Simulation summary

Task: estimate the r2SCAN ΔSCF on r2SCAN+rVV10 geometries result for a surface W atom (bonded to 10 W, and to 2 C of the adsorbate; level with the adsorbate-free surface's top heavy atom) beside intact adsorbed hexafluoroacetylacetone (enol) on bare W(110) (coverage 0.88 per nm²) (remark: its lab check passed, but had no case like this).
Answer: EB(W 4f7/2) (EF = 0, calibrated to one experimental line) 30.98 eV, W 4f7/2 CLS relative to the substrate component -0.41 eV, W 4f7/2 CLS in the initial-state approximation, relative to the substrate peak -0.33 eV and final-state component of the W 4f7/2 CLS (referenced to the substrate line) -0.08 eV

Q: What does LAK ΔSCF on r2SCAN geometries give for a W atom (bonded to 14 W at 2.69 to 3.19 Å; 4.4 Å into the electrode from the electrode's outer plane) in a stack of monoclinic HfO2(010) between W(110) electrodes (remark: atoms' shifts narrowly missed their lab check; one small model of the interface)?
A: The EB(W 4f7/2) relative to EF, calibrated to one measured peak is 31.08 eV and the W 4f CLS vs. mean BE inside the electrode is 0.01 eV.

Q: What does RPBE ΔSCF on r2SCAN+rVV10 geometries give for a W atom (in Cl4W; bonded to 4 Cl, and to Si and 2 Ni of the surface) of reacted WCl6 (split into Cl4W (on Ni and Si) and 2 × Cl (on Si)) on clean NiSi(010) slab (Miller indices referred to the Pnma cell with b shortest) (adsorbed at a surface density of 0.89 × 10¹⁴ per cm²) (remark: its lab check passed, but had no case like this; the thin slab distorts; the surface is metastable, as it has a lower form; its calibration, in a metal, may not carry over; other products may be lower; less sure for a transition metal in a compound)?
A: The EB(W 4f7/2) (EF = 0, calibrated to one experimental line) is 32.21 eV.